Sn$_4$Pd$_3$RhLa$_2$ in P$\bar{4}$m2
functional: r²SCAN
CIE 1976 lightness: 77
CIE a*: -1
color parameter b*: 16
C*$_{ab}$: 16

AuZr in P4/mmm
functional: r²SCAN
CIE 1976 lightness: 76
CIE a*: 5
color parameter b*: 7
C*$_{ab}$: 8

Zr3NiIr2InGa2 in Amm2
functional: r²SCAN
CIE 1976 lightness: 77
CIE a*: 1
color parameter b*: -1
C*$_{ab}$: 2

Ga$_3$CuLa in I$\bar{4}$m2
functional: r²SCAN
CIE 1976 lightness: 79
CIE a*: -1
color parameter b*: -1
C*$_{ab}$: 2

SnPbY in Cmcm
functional: r²SCAN
CIE 1976 lightness: 81
CIE a*: 3
color parameter b*: 3
C*$_{ab}$: 4

Ba2Zn3Ga5 in P-4m2
functional: r²SCAN
CIE 1976 lightness: 81
CIE a*: 0.00
color parameter b*: 2
C*$_{ab}$: 2

AuAg$_5$ in P$\bar{6}$2m
functional: r²SCAN
CIE 1976 lightness: 96
CIE a*: -3
color parameter b*: 10
C*$_{ab}$: 10

IrRh$_2$La$_6$N in R3
functional: r²SCAN
CIE 1976 lightness: 73
CIE a*: 0.00
color parameter b*: 0.00
C*$_{ab}$: 0.00

Al$_3$ZnCa$_2$ in Cm
functional: r²SCAN
CIE 1976 lightness: 82
CIE a*: 0.00
color parameter b*: 0.00
C*$_{ab}$: 0.00

LaIr2GeAs in P4/nmm
functional: r²SCAN
CIE 1976 lightness: 72
CIE a*: 3
color parameter b*: -1
C*$_{ab}$: 3

YNi2Ge in R-3m
functional: r²SCAN
CIE 1976 lightness: 79
CIE a*: 3
color parameter b*: 10
C*$_{ab}$: 10

ZnIrLaGe$_2$ in I$\bar{4}$m2
functional: r²SCAN
CIE 1976 lightness: 76
CIE a*: 0.00
color parameter b*: 1
C*$_{ab}$: 1